Computed values

Cs<sub>2</sub>Se<sub>3</sub>S<sub>2</sub> (space group Cmc2<sub>1</sub>, orthorhombic)
functional: DFT (r2SCAN)
ρ<sub>calc</sub>: 4.06 g/cm^3
signed distance to the hull of all other phases (positive above): 42 meV atom⁻¹
atomization energy per atom: 2.83 eV/atom

Mg<sub>2</sub>IrH<sub>6</sub> (space group Fm-3m, cubic)
functional: DFT (r2SCAN)
ρ<sub>calc</sub>: 5.63 g/cm^3
signed distance to the hull of all other phases (positive above): 111 meV atom⁻¹
atomization energy per atom: 3.02 eV/atom
density of states at the Fermi level: 0.27 per eV per atom

LuCuO<sub>2</sub> (space group R-3m, rhombohedral)
functional: r²SCAN+rVV10
ρ<sub>calc</sub>: 7.84 g/cm^3
signed distance to the hull of all other phases (positive above): 45 meV atom⁻¹
atomization energy per atom: 6.21 eV/atom

BiScF6 (space group R-3)
functional: DFT (r2SCAN)
ρ<sub>calc</sub>: 4.35 g/cm^3
signed distance to the hull of all other phases (positive above): 60 meV atom⁻¹
atomization energy per atom: 4.82 eV/atom